Simulation summary

| compound | system | theory | remark | segregation energy from a substitutional site in bulk RuAl (negative if bound) [eV] |
|---|---|---|---|---|
| Co substituting for Al at the Σ5 (310)[001] symmetric tilt grain boundary in CsCl-type RuAl | substituting for Al 2.0 Å from the boundary plane, one solute atom per 0.84 nm² | r²SCAN | not checked against measurements | -0.12 |